BaCaAlO3Cl (#129) / DFT-r2SCAN / theoretical energy gap 3.6 eV
V15MoC8 (Cm) / DFT-r2SCAN / bulk modulus 240 GPa